Σ3 asymmetric tilt grain boundary in face-centred cubic rhodium that joins an (44-5) plane to an (-2-27) plane about the [1-10] tilt axis
functional: PBEsol + Landauer transport
remark: the same calculation in r2SCAN missed its lab check
area-normalized resistance: 0.427 fΩ m²
mean electron reflectivity seen from the (44-5) grain: 47.7 %
mean electron reflectivity seen from the (-2-27) grain: 50.9 %
ballistic Landauer conductance per unit area: 1.156 ×10¹⁵ S/m²

θ-CuAl2(110) homojunction with Al/Al2 terminations and an interfacial O coverage of 14.7 atoms nm⁻², from bottom to top, no twist between close-packed directions
functional: r²SCAN + Landauer transport
remark: this method missed its lab check on sharp joins of pure metals; an idealized interface; may not be converged; a lower structure may exist
area-normalized resistance: 16.8 fΩ m²
mean electron reflection probability: 93.8 %
ballistic Landauer conductance per unit area: 0.05575 ×10¹⁵ S/m²

the a fault with a vector of about [0 -0.15 0.33], which began as the W-rich antiphase boundary on (0 0 1) with displacement vector 1/3[0 0 1] in C11b WSi2
functional: r²SCAN + Landauer transport
remark: this method missed its lab check on pure metals' clean boundaries; it slid to another displacement vector as it relaxed; sensitive to the cell, as the crystal has few channels
area-normalized resistance: 7.73 fΩ m²
mean electron reflection probability: 51.2 %
ballistic Landauer conductance per unit area: 0.06625 ×10¹⁵ S/m²

the bcc W(110) / 3.5 Si atoms per nm² / bcc W(110) junction, listed from the bottom up, close-packed rows parallel
functional: LAK + Landauer transport
remark: the same calculation in r2SCAN missed its lab check on sharp joins of pure metals; an idealized interface
area-normalized resistance: 1.02 fΩ m²
mean electron reflection probability: 41.7 %
ballistic Landauer conductance per unit area: 0.4079 ×10¹⁵ S/m²